DFT results

Formula & Space group & Case & Functional & Remark & Result \\
\hline
Mg$_2$ZrN$_2$ & P$\bar{3}$m1 & [0001] axis strained uniaxially by -1% & DFT (r2SCAN) & - & mean transverse strain 0.078 % \\
Ba2Se3 & Cmc21 & - & r2SCAN+D4 & - & formation energy -1.84 eV per atom \\
Sr$_3$PdAl$_3$Ge$_2$ & P$\bar{6}$2m & - & MACE-MPA-0 (machine-learned potential) & - & shear modulus (Hill average) 26.30 GPa; Young's modulus (Hill average) 66.95 GPa; elastic constant C11 64.66 GPa; elastic constant C12 35.18 GPa; elastic constant C13 35.03 GPa; elastic constant C33 115.3 GPa \\
Sr$_6$GeO$_8$ & Fm$\bar{3}$m & - & rigid-ion Morse (force field) & without LO-TO splitting & highest zone-center phonon 635 cm⁻¹ \\